{"compound": "LaNiGe2", "space_group": "Cmcm", "method": "PET-OMat-S (machine-learned potential)", "formation energy from the elements [eV per atom]": -0.78}
{"compound": "BaCuGa2", "space_group": "Cmcm", "method": "SOGGA", "remark": "doubtful: it includes the strain energy of another functional's geometry", "formation energy from the elements [eV per atom]": -0.37}
{"compound": "AgInBi", "space_group": "Immm", "method": "r²SCAN", "formation energy from the elements [eV per atom]": 0.07}
{"compound": "Ta4C5", "space_group": "I4/m", "method": "r²SCAN", "formation energy from the elements [eV per atom]": -0.27}
{"compound": "Ca2Pd6Ge3", "space_group": "P-62m", "method": "WC", "remark": "doubtful: it includes the strain energy of another functional's geometry", "formation energy from the elements [eV per atom]": -0.63}
{"compound": "Ca2PtAl3", "space_group": "R-3m", "method": "LAK", "formation energy from the elements [eV per atom]": -0.67}
{"compound": "Na5GaGe2", "space_group": "P2_1/m", "method": "r²SCAN", "formation energy from the elements [eV per atom]": -0.20}
{"compound": "Hf3Ga3AlTl5", "space_group": "F222", "method": "BEEF-vdW", "formation energy from the elements [eV per atom]": 0.14}